{"compound": "rhombohedral Cu3S3Y", "space_group": "R-3", "system": "temperature: 300, doping: 20", "method": "r²SCAN", "complexity factor (n-type, 10²⁰ carriers/cm³, 300 K)": 3.6, "n-type PF_best/PF_worst at 300 K and the optimal doping for the best axis": 1.2, "Fermi surface complexity factor at 300 K for a hole concentration of 10²⁰ cm⁻³": 2.0, "p-type PF_best/PF_worst at 300 K and the optimal doping for the best axis": 1.2}
{"compound": "BaZrTe3", "space_group": "Pnma", "system": "temperature: 300, doping: 20", "method": "r²SCAN", "complexity factor (n-type, 10²⁰ carriers/cm³, 300 K)": 2.6, "n-type PF_best/PF_worst at 300 K and the optimal doping for the best axis": 13.2, "Fermi surface complexity factor at 300 K for a hole concentration of 10²⁰ cm⁻³": 2.0, "p-type PF_best/PF_worst at 300 K and the optimal doping for the best axis": 4.1, "two-signed S(300 K) [uV/K]": 23}
{"compound": "half-Heusler RhScTe", "system": "temperature: 300, doping: 20", "method": "r²SCAN", "complexity factor (n-type, 10²⁰ carriers/cm³, 300 K)": 8.5, "n-type PF_best/PF_worst at 300 K and the optimal doping for the best axis": 1.0, "Fermi surface complexity factor at 300 K for a hole concentration of 10²⁰ cm⁻³": 2.3, "p-type PF_best/PF_worst at 300 K and the optimal doping for the best axis": 1.0}
{"compound": "orthorhombic GeHfNi", "space_group": "Pnma", "system": "temperature: 300, doping: 20", "method": "r²SCAN", "complexity factor (n-type, 10²⁰ carriers/cm³, 300 K)": 7.8, "Fermi surface complexity factor at 300 K for a hole concentration of 10²⁰ cm⁻³": 1.7, "two-signed S(300 K) [uV/K]": 13}